Relaxed structures from a DFT study of these cases:
- an O vacancy with added N near the interface of amorphous ZrO2 on amorphous Al2O3
- an O vacancy near the interface of amorphous ZrO2 on amorphous Al2O3

They can include metastable forms and reference structures, such as a clean host or a free molecule. Learned potentials proposed many of the starting structures, and made any amorphous part.

A periodic cell (Al52NO157Zr40, charge -3), relaxed in r2SCAN:
250
Lattice="11 0 0 0 11 0 0 0 23.5601" pbc="T T T"
O 0.727 4.493 0.077
Al 3.288 7.133 0.067
Zr 0.06 6.566 0.152
Zr 4.64 2.239 0.44
O 6.941 7.195 0.406
Zr 1.133 9.463 0.393
O 2.341 0.16 0.548
O 9.629 3.067 0.477
O 3.744 5.413 0.521
Zr 8.155 1.757 0.833
O 10.196 8.364 0.975
Zr 4.517 9.957 1.031
O 1.739 7.538 1.204
Zr 8.064 8.663 1.215
O 4.388 7.777 1.39
O 8.576 10.911 1.449
O 7.426 4.968 1.51
O 0.859 1.919 1.629
O 6.315 9.768 1.76
Zr 5.38 5.836 1.871
O 4.42 1.07 2.003
O 5.005 3.688 1.968
Zr 0.009 3.791 2.137
O 10.355 5.82 2.082
O 0.812 9.81 2.373
O 7.031 1.718 2.622
Zr 2.079 0.584 2.749
O 3.355 9.883 2.686
O 1.662 4.257 3.031
Zr 10.51 7.997 3.033
Zr 8.407 5.47 3.214
Zr 2.912 7.944 3.22
O 6.684 6.793 3.313
O 8.555 9.09 3.252
O 3.929 6.186 3.356
Zr 7.391 10.806 3.351
O 9.495 3.589 3.516
Zr 5.18 2.466 3.604
O 1.264 6.981 3.877
O 3.284 1.622 4.092
O 6.931 4.041 4.21
O 0.947 0.75 4.441
O 8.951 0.708 4.373
O 9.387 6.951 4.463
O 6.107 9.664 4.525
Zr 2.603 5.058 4.558
O 4.369 3.978 4.692
Zr 7.452 7.979 4.92
Zr 8.323 2.594 4.997
O 10.984 8.959 4.961
O 3.424 8.459 5.107
O 6.383 1.609 5.2
Zr 10.404 10.787 5.536
O 1.777 3.439 5.608
O 7.442 6.094 5.828
O 8.6 9.471 5.814
Zr 2.304 1.454 5.939
Zr 5.815 4.8 5.988
Zr 10.878 7.176 6.087
O 1.571 5.953 6.176
Zr 4.735 9.491 6.159
O 4.109 0.464 6.292
O 10.073 2.072 6.291
O 10.151 5.187 6.292
O 4.157 5.988 6.476
O 7.692 3.519 6.707
O 6.445 8.381 6.699
O 1.29 10.892 6.765
O 4.816 3.313 7.204
Zr 0.697 4.137 7.18
Zr 5.74 1.477 7.381
O 1.086 8.128 7.472
O 7.788 0.847 7.57
Zr 8.467 5.298 7.577
Zr 7.779 9.739 7.625
O 9.939 10.525 7.625
Zr 2.854 6.919 7.714
O 9.418 7.29 7.729
O 1.601 2.363 7.896
O 5.796 10.443 7.933
O 6.413 5.312 8.036
O 3.721 8.795 7.967
Zr 9.554 1.655 8.22
O 9.994 3.776 8.456
O 1.519 5.437 8.536
Zr 0.774 9.91 8.46
O 3.974 1.043 8.908
Zr 5.073 4.242 9.046
O 6.177 2.435 9.199
O 4.059 6.073 9.434
O 0.05 0.819 9.514
O 8.381 9.29 9.511
O 8.587 5.607 9.629
Zr 4.321 10.07 9.557
Zr 2.262 1.816 9.774
O 3.195 3.671 9.829
Zr 9.502 7.469 9.937
O 2.2 10.439 9.861
O 8.923 2.178 10.117
O 5.785 8.575 10.072
O 0.029 8.81 10.053
O 2.173 7.441 10.228
Zr 2.087 5.395 10.497
Zr 9.603 4.052 10.621
O 0.796 3.739 10.661
O 5.854 10.976 10.717
Zr 5.65 1.919 11.1
O 5.622 4.048 11.08
O 10.694 6.093 11.105
Zr 4.606 7.257 11.11
Zr 7.269 9.589 11.213
Zr 10.212 0.831 11.434
O 3.737 1.618 11.474
Zr 1.597 8.948 11.544
O 3.699 9.115 11.476
O 8.576 7.925 11.659
O 1.311 1.45 11.763
O 8.257 0.323 11.931
O 8.27 4.455 12.166
O 3.196 5.961 12.195
N 6.18 6.683 12.179
O 10.177 2.689 12.28
Al 6.544 4.924 12.253
O 10.979 10.119 12.311
Al 0.879 3.172 12.367
Al 2.758 1.228 12.91
O 6.505 2.078 12.94
Al 10.787 6.297 12.883
Al 7.589 7.385 13.134
O 1.138 7.476 13.06
O 0.657 4.774 13.231
O 7.051 9.161 13.227
O 2.134 10.487 13.414
Al 8.138 1.325 13.51
O 2.225 2.904 13.549
O 9.135 6.32 13.717
Al 2.75 6.616 13.804
O 4.26 0.654 13.852
O 9.815 0.713 13.905
O 6.632 4.62 14.032
Al 8.413 4.548 14.104
Al 0.337 10.669 14.057
O 3.557 8.199 14.185
Al 5.651 1.534 14.407
Al 3.591 10.018 14.428
O 8.663 2.821 14.465
O 4.384 5.868 14.686
O 7.058 0.486 14.764
Al 1.532 4.068 14.833
Al 6.89 9.716 14.882
O 6.797 7.332 14.953
O 0.862 1.187 15.087
Al 10.226 2.103 15.1
O 1.952 5.812 15.243
Al 4.941 7.534 15.178
Al 5.428 4.626 15.289
O 10.842 9.633 15.41
O 5.24 2.833 15.549
O 10.849 3.801 15.507
O 5.21 9.509 15.454
O 8.257 9.173 15.865
O 8.438 5.193 15.972
O 3.056 10.757 15.958
Al 8.222 7.295 16.096
Al 2.202 1.305 16.217
O 2.403 3.167 16.164
O 9.997 7.062 16.392
O 9.65 1.211 16.527
Al 10.239 5.153 16.599
Al 9.357 10.411 16.55
Al 0.07 8.438 16.686
O 4.368 7.385 16.857
Al 2.24 6.212 16.978
O 5.874 4.872 17.057
Al 4.385 10.271 17.149
Al 5.503 2.406 17.306
O 1.643 7.89 17.318
O 5.27 0.742 17.379
Al 7.657 4.623 17.504
O 0.706 5.471 17.533
O 7.25 2.817 17.557
O 7.395 7.149 17.696
Al 8.515 1.624 17.774
O 10.367 9.675 17.828
O 8.045 10.942 17.839
O 2.455 1.51 17.929
Al 2.528 3.352 17.954
Al 5.655 7.623 18.003
O 9.576 4.31 18.091
O 3.189 5.162 18.052
O 5.6 9.35 18.212
O 3.013 10.039 18.374
O 4.382 3.139 18.547
Al 4.897 4.964 18.611
Al 2.168 8.626 18.848
Al 6.966 10.166 18.956
O 1.151 3.514 19.125
Al 0.136 5.028 19.214
O 7.631 5.078 19.247
O 9.163 2.003 19.341
O 5.332 6.563 19.343
Al 2.694 0.469 19.431
Al 8.037 6.91 19.468
Al 10.699 10.332 19.451
O 9.779 6.78 19.616
O 0.864 0.587 19.744
Al 8.817 3.789 19.77
O 7.713 8.778 19.761
O 0.71 8.939 19.808
O 1.163 6.202 20.127
O 3.079 7.891 20.13
O 6.725 0.391 20.274
O 2.746 1.972 20.447
Al 0.992 2.268 20.375
O 5.338 4.395 20.386
Al 3.976 3.183 20.558
Al 0.039 7.503 20.57
O 9.461 10.713 20.619
Al 8.295 1.217 20.744
O 10.246 4.229 20.724
O 3.761 10.609 20.731
O 7.847 2.987 21.046
Al 2.721 6.286 20.984
Al 5.716 6.025 21.149
O 7.286 6.876 21.181
O 2.994 4.5 21.318
Al 5.285 0.251 21.436
Al 3.976 8.848 21.364
O 5.071 2.182 21.544
Al 7.256 8.609 21.486
O 5.673 9.331 21.657
Al 6.384 3.386 21.835
O 4.338 6.92 21.899
O 0.434 2.385 22.067
O 0.052 8.028 22.244
Al 9.484 10.527 22.4
O 8.445 0.942 22.504
Al 10.344 3.85 22.539
O 6.355 4.994 22.538
O 1.961 6.34 22.615
O 8.384 9.188 22.68
O 9.396 5.495 22.933
O 3.128 8.914 22.996
Al 2.496 4.538 23.096
O 0.047 10.937 23.069
O 5.101 0.333 23.204
O 2.764 2.765 23.408
Al 7.704 5.688 23.45
Al 1.263 1.514 23.469
O 6.584 2.643 23.488

A periodic cell (Al52NO157Zr40, charge -1), relaxed in r2SCAN:
250
Lattice="11 0 0 0 11 0 0 0 23.5601" pbc="T T T"
O 0.688 4.505 0.134
Al 3.285 7.121 0.05
Zr 0.008 6.557 0.151
Zr 4.609 2.271 0.426
Zr 1.093 9.455 0.364
O 9.593 3.093 0.513
O 3.721 5.396 0.535
O 2.292 0.144 0.561
O 7.049 7.221 0.57
Zr 8.105 1.792 0.808
O 10.064 8.282 1.042
Zr 8.007 8.905 1.044
Zr 4.461 9.981 1.015
O 1.634 7.542 1.275
O 4.356 7.764 1.398
O 8.567 10.934 1.421
O 7.43 4.962 1.608
O 0.833 1.936 1.664
O 6.286 9.807 1.751
Zr 5.348 5.801 1.873
O 4.314 1.082 1.991
O 4.992 3.679 2.014
O 10.208 5.859 2.117
Zr 10.985 3.805 2.156
O 0.755 9.794 2.387
O 6.938 1.616 2.581
O 3.325 9.867 2.69
Zr 2.078 0.594 2.756
Zr 10.626 8.045 3.046
O 1.605 4.316 3.068
O 8.481 8.932 3.108
Zr 2.946 7.928 3.228
Zr 8.276 5.335 3.413
O 3.918 6.147 3.362
O 6.628 6.69 3.394
Zr 7.411 10.781 3.43
Zr 5.172 2.392 3.597
O 9.481 3.591 3.577
O 1.234 7.046 3.922
O 3.284 1.606 4.114
O 9.057 0.725 4.204
O 6.936 3.923 4.237
O 9.382 6.957 4.396
O 0.972 0.747 4.458
O 6.055 9.576 4.459
Zr 2.647 5.003 4.601
O 4.395 3.923 4.712
Zr 7.455 7.951 4.881
Zr 8.344 2.497 5.037
O 10.906 8.966 4.954
O 6.476 1.448 5.15
O 3.422 8.42 5.125
Zr 10.403 10.832 5.526
O 1.8 3.41 5.646
O 7.524 5.982 5.718
O 8.481 9.653 5.661
Zr 2.331 1.421 5.971
Zr 5.812 4.778 6.004
Zr 10.915 7.155 6.057
Zr 4.763 9.465 6.139
O 1.611 5.932 6.174
O 4.148 0.435 6.283
O 10.034 1.963 6.284
O 10.199 5.18 6.293
O 4.17 5.956 6.452
O 7.722 3.462 6.733
O 6.492 8.323 6.663
O 1.299 10.866 6.763
O 4.87 3.292 7.216
Zr 0.742 4.141 7.23
Zr 5.75 1.446 7.455
Zr 8.499 5.252 7.549
O 1.099 8.105 7.455
Zr 7.81 9.714 7.587
O 9.93 10.476 7.588
O 7.785 0.827 7.655
Zr 2.882 6.919 7.702
O 9.388 7.326 7.652
O 1.574 2.332 7.915
O 5.824 10.38 7.917
O 6.434 5.321 7.99
O 3.752 8.771 7.965
Zr 9.555 1.639 8.267
O 10.016 3.755 8.442
Zr 0.759 9.899 8.455
O 1.53 5.48 8.554
O 3.999 1.037 8.866
Zr 5.117 4.25 9.076
O 6.185 2.441 9.249
O 4.093 6.091 9.441
O 0.005 0.766 9.534
O 8.399 9.295 9.494
Zr 4.33 10.087 9.533
O 8.609 5.603 9.584
Zr 2.259 1.81 9.794
O 3.23 3.669 9.771
O 2.201 10.473 9.809
Zr 9.513 7.464 9.882
O 0.07 8.756 10.048
O 8.933 2.204 10.144
O 5.803 8.523 10.153
O 2.268 7.443 10.319
Zr 2.12 5.356 10.513
O 0.848 3.697 10.646
Zr 9.593 4.074 10.658
O 5.871 10.985 10.676
O 5.621 4.07 11.117
O 10.698 6.075 11.091
Zr 4.491 7.327 11.114
Zr 5.657 1.917 11.157
Zr 7.297 9.621 11.208
O 3.726 1.619 11.446
O 3.696 9.206 11.418
Zr 10.203 0.864 11.487
O 8.514 7.86 11.571
Zr 1.592 8.993 11.573
O 1.314 1.426 11.782
O 8.242 0.359 11.938
O 8.22 4.502 12.182
O 3.205 5.908 12.197
O 10.202 2.758 12.285
O 10.97 10.115 12.308
Al 0.921 3.176 12.383
Al 6.483 4.898 12.372
N 6.035 6.688 12.473
Al 2.772 1.201 12.922
Al 10.824 6.288 12.871
O 6.497 2.081 12.989
Al 7.711 7.383 13.104
O 1.155 7.495 13.056
O 0.75 4.802 13.202
O 7.122 9.152 13.217
O 2.156 10.405 13.427
Al 8.148 1.331 13.548
O 2.253 2.887 13.559
O 9.188 6.318 13.689
O 4.287 0.61 13.772
Al 2.678 6.592 13.797
O 9.861 0.752 13.854
O 3.783 8.075 13.953
O 6.627 4.543 14.14
Al 0.349 10.659 14.081
Al 8.424 4.548 14.178
Al 5.269 7.027 14.195
Al 5.662 1.436 14.437
Al 3.685 9.958 14.433
O 8.69 2.818 14.468
O 4.351 5.596 14.625
O 7.111 0.452 14.768
Al 1.575 4.101 14.86
O 6.896 7.306 14.888
Al 6.872 9.674 14.903
O 0.888 1.182 15.078
Al 10.264 2.122 15.098
O 1.955 5.851 15.263
Al 5.381 4.43 15.387
O 10.798 9.634 15.405
O 10.874 3.828 15.487
O 5.203 9.669 15.455
O 5.241 2.635 15.684
O 8.225 9.16 15.915
O 3.094 10.807 15.933
O 8.464 5.179 15.981
Al 8.218 7.303 16.13
Al 2.219 1.327 16.218
O 2.431 3.182 16.171
O 9.978 7.066 16.412
O 9.68 1.232 16.519
Al 10.292 5.191 16.623
Al 9.304 10.434 16.579
Al 0.029 8.455 16.705
O 4.022 7.22 16.934
Al 2.421 6.31 17.009
O 5.827 4.847 17.085
Al 4.356 10.229 17.137
O 1.55 7.914 17.367
Al 5.551 2.282 17.465
Al 7.625 4.705 17.524
O 0.788 5.474 17.532
O 7.268 2.851 17.585
O 7.289 7.059 17.637
O 5.379 0.593 17.734
O 8.018 0.023 17.817
Al 8.563 1.685 17.773
Al 5.461 7.493 17.849
O 10.329 9.699 17.832
O 2.506 1.529 17.928
Al 2.512 3.368 17.971
O 9.608 4.402 18.14
O 5.504 9.206 18.089
O 3.171 5.082 18.175
O 2.973 10.054 18.374
O 4.442 3.088 18.645
Al 4.892 4.922 18.673
Al 6.719 10.313 18.772
Al 2.13 8.639 18.857
O 1.125 3.475 19.135
Al 0.177 4.996 19.185
O 7.597 5.117 19.276
O 5.308 6.549 19.338
Al 2.676 0.478 19.43
O 9.156 2.068 19.358
Al 7.911 7.017 19.43
Al 10.673 10.351 19.434
O 7.544 8.91 19.628
O 0.843 0.605 19.724
O 9.636 6.981 19.671
Al 8.798 3.857 19.794
O 0.69 8.984 19.859
O 1.062 6.224 20.172
O 3.025 7.894 20.16
O 6.655 0.422 20.288
Al 0.96 2.257 20.395
O 2.715 1.965 20.487
O 5.304 4.426 20.488
Al 3.935 3.191 20.588
Al 10.961 7.559 20.587
O 9.431 10.777 20.584
Al 8.225 1.264 20.706
O 10.234 4.263 20.755
O 3.726 10.614 20.75
O 7.797 3.034 21.05
Al 2.649 6.29 20.979
Al 5.694 6.098 21.16
O 7.211 7.015 21.169
O 2.927 4.508 21.337
Al 7.197 8.761 21.338
Al 3.933 8.862 21.373
Al 5.239 0.286 21.454
O 5.023 2.226 21.623
Al 6.342 3.475 21.839
O 5.613 9.375 21.756
O 4.293 6.947 21.936
O 0.4 2.391 22.097
O 0.042 8.072 22.307
Al 9.482 10.62 22.329
O 8.417 1.006 22.49
Al 10.31 3.85 22.543
O 6.366 5.088 22.589
O 8.346 9.29 22.586
O 1.923 6.346 22.651
O 9.374 5.505 22.956
O 3.07 8.917 23.034
Al 2.451 4.542 23.106
O 0.013 10.953 23.093
O 5.079 0.375 23.238
O 2.718 2.772 23.442
Al 1.232 1.526 23.49
O 6.556 2.726 23.51
Al 7.714 5.699 23.538

A periodic cell (Al52NO157Zr40, charge +1), relaxed in r2SCAN:
250
Lattice="11 0 0 0 11 0 0 0 23.5601" pbc="T T T"
O 0.689 4.503 0.127
Zr 0.006 6.551 0.149
Al 3.267 7.126 0.081
Zr 4.604 2.252 0.413
Zr 1.101 9.457 0.376
O 9.601 3.086 0.512
O 3.707 5.401 0.547
O 7.06 7.245 0.512
O 2.306 0.138 0.573
Zr 8.115 1.785 0.823
Zr 4.468 9.975 1.037
O 10.085 8.272 1.053
Zr 8.032 8.897 1.082
O 1.643 7.538 1.281
O 4.363 7.763 1.412
O 8.575 10.924 1.427
O 7.438 4.971 1.578
O 0.841 1.919 1.659
O 6.293 9.797 1.776
Zr 5.351 5.777 1.857
O 4.325 1.07 1.987
O 4.998 3.66 1.983
Zr 0.001 3.781 2.136
O 10.218 5.844 2.11
O 0.77 9.79 2.392
O 6.962 1.605 2.595
O 3.343 9.854 2.724
Zr 2.089 0.577 2.763
O 1.633 4.283 3.038
Zr 10.668 8.011 3.047
O 8.497 8.921 3.128
Zr 2.983 7.909 3.25
Zr 8.298 5.318 3.382
O 3.948 6.13 3.367
O 6.654 6.673 3.373
Zr 7.4 10.762 3.438
Zr 5.183 2.376 3.571
O 9.499 3.563 3.557
O 1.276 7 3.915
O 3.334 1.539 4.144
O 9.06 0.666 4.229
O 6.956 3.884 4.198
O 9.416 6.931 4.388
O 0.989 0.717 4.465
O 6.075 9.553 4.499
Zr 2.647 4.977 4.571
O 4.41 3.919 4.654
Zr 7.482 7.915 4.877
Zr 8.384 2.464 5.003
O 10.963 8.924 4.952
O 6.48 1.411 5.138
O 3.458 8.337 5.179
Zr 10.432 10.777 5.525
O 1.819 3.371 5.622
O 7.559 5.939 5.682
O 8.542 9.556 5.687
Zr 5.856 4.724 5.934
Zr 2.35 1.381 5.971
Zr 10.921 7.118 6.062
O 1.617 5.889 6.171
Zr 4.792 9.396 6.176
O 10.085 1.939 6.264
O 10.216 5.145 6.284
O 4.15 0.364 6.378
O 4.183 5.846 6.513
O 7.745 3.42 6.69
O 6.518 8.265 6.677
O 1.32 10.818 6.771
O 4.886 3.202 7.105
Zr 0.764 4.09 7.199
Zr 5.819 1.377 7.345
Zr 8.518 5.206 7.53
O 1.119 8.057 7.462
O 7.835 0.749 7.554
Zr 7.853 9.634 7.595
O 9.962 10.421 7.599
Zr 2.893 6.861 7.682
O 9.394 7.288 7.675
O 1.644 2.288 7.905
O 6.459 5.281 7.931
O 3.799 8.689 8.006
O 5.871 10.32 7.989
Zr 9.577 1.579 8.223
O 10.048 3.696 8.411
Zr 0.782 9.838 8.452
O 1.529 5.439 8.562
Zr 5.08 4.225 8.915
O 4.141 1.014 9.086
O 6.255 2.404 9.084
O 0.049 0.732 9.513
O 4.082 6.039 9.457
O 8.418 9.252 9.531
O 8.632 5.532 9.573
Zr 4.348 9.986 9.568
O 3.223 3.618 9.736
Zr 2.234 1.743 9.812
O 2.245 10.427 9.792
Zr 9.496 7.401 9.913
O 8.956 2.142 10.094
O 0.09 8.697 10.076
O 5.83 8.354 10.348
O 2.325 7.375 10.382
Zr 2.131 5.27 10.492
O 0.848 3.633 10.638
Zr 9.66 4.006 10.592
O 5.815 10.856 10.823
Zr 5.51 1.817 10.859
O 5.646 3.992 10.869
O 10.717 6.034 11.072
Zr 4.382 7.218 11.166
Zr 7.328 9.558 11.245
Zr 10.191 0.802 11.438
O 3.647 1.669 11.481
O 3.666 9.114 11.477
O 8.434 7.744 11.6
Zr 1.554 8.956 11.619
O 1.272 1.379 11.771
O 8.197 0.372 11.921
Al 6.643 4.313 12.206
O 8.382 4.345 12.181
O 10.185 2.655 12.265
O 3.231 5.847 12.269
O 10.906 10.078 12.341
Al 0.879 3.121 12.38
N 6.335 6.127 12.642
O 6.404 2.401 12.799
Al 10.842 6.259 12.848
Al 2.719 1.222 12.931
O 1.162 7.46 13.043
O 0.685 4.742 13.187
Al 7.676 7.301 13.222
O 7.08 9.054 13.223
Al 8.125 1.419 13.439
O 2.096 10.478 13.405
O 2.199 2.873 13.563
O 9.224 6.307 13.704
O 4.229 0.703 13.829
O 9.772 0.76 13.889
O 6.589 4.957 13.921
Al 2.77 6.61 13.858
Al 8.51 4.63 14.131
O 3.57 8.227 14.127
Al 0.288 10.696 14.086
Al 5.59 1.68 14.291
O 8.575 2.878 14.438
Al 3.577 10.05 14.424
O 6.963 0.574 14.543
O 4.349 5.971 14.749
Al 1.505 4.071 14.837
Al 6.859 9.816 14.811
O 6.801 7.345 15.02
O 0.813 1.209 15.098
Al 10.175 2.144 15.093
O 1.908 5.822 15.248
Al 4.933 7.641 15.224
Al 5.419 4.78 15.335
O 5.198 9.56 15.395
O 10.784 9.661 15.421
O 5.3 2.995 15.453
O 10.784 3.857 15.461
O 8.185 9.301 15.86
O 3.001 10.759 15.945
O 8.397 5.181 15.952
Al 2.162 1.319 16.233
O 2.371 3.184 16.167
Al 8.158 7.468 16.194
O 9.911 7.126 16.423
O 9.593 1.278 16.517
Al 10.183 5.203 16.605
Al 9.324 10.482 16.573
Al 0.027 8.48 16.708
O 4.347 7.51 16.889
Al 2.175 6.241 16.992
O 5.854 4.961 17.078
Al 4.341 10.338 17.147
O 5.213 0.834 17.194
Al 5.475 2.491 17.247
O 1.6 7.925 17.334
O 7.208 2.88 17.54
Al 7.637 4.669 17.519
O 0.649 5.514 17.536
Al 8.474 1.701 17.78
O 7.344 7.234 17.752
O 10.327 9.725 17.836
O 8.014 0.019 17.855
O 2.442 1.54 17.939
Al 2.514 3.381 17.96
O 3.162 5.209 18.044
O 9.527 4.371 18.1
Al 5.604 7.719 18.066
O 5.571 9.461 18.224
O 2.99 10.083 18.394
O 4.378 3.196 18.544
Al 4.869 5.025 18.631
Al 2.14 8.666 18.863
Al 6.954 10.232 18.972
O 1.134 3.56 19.125
Al 0.113 5.064 19.226
O 9.098 2.086 19.349
O 7.587 5.134 19.264
O 5.281 6.622 19.385
Al 10.678 10.387 19.444
Al 2.656 0.508 19.451
Al 8 6.952 19.499
O 9.735 6.835 19.667
O 0.834 0.641 19.756
Al 8.779 3.859 19.796
O 7.674 8.834 19.768
O 0.678 8.992 19.83
O 1.121 6.246 20.152
O 3.036 7.93 20.165
O 6.678 0.446 20.297
Al 0.967 2.322 20.384
O 5.315 4.443 20.436
O 2.724 2.016 20.456
Al 3.951 3.226 20.574
Al 0.008 7.558 20.596
O 9.423 10.797 20.583
Al 8.241 1.3 20.742
O 10.235 4.253 20.737
O 3.716 10.643 20.774
Al 2.676 6.319 21.005
O 7.821 3.068 21.095
Al 5.676 6.081 21.189
O 7.245 6.931 21.217
O 2.956 4.533 21.339
Al 3.931 8.886 21.392
Al 5.245 0.291 21.453
Al 7.215 8.668 21.465
O 5.031 2.233 21.599
O 5.633 9.362 21.712
Al 6.343 3.464 21.861
O 4.289 6.956 21.949
O 0.406 2.405 22.088
O 0.04 8.074 22.299
Al 9.495 10.621 22.334
O 8.431 1.004 22.505
Al 10.306 3.846 22.544
O 6.308 5.066 22.621
O 8.38 9.284 22.623
O 1.917 6.353 22.655
O 9.374 5.497 22.938
O 3.078 8.92 23.048
Al 2.454 4.542 23.107
O 0.033 10.956 23.081
O 5.087 0.353 23.231
O 2.72 2.768 23.425
Al 1.236 1.518 23.481
O 6.558 2.693 23.511
Al 7.706 5.707 23.503
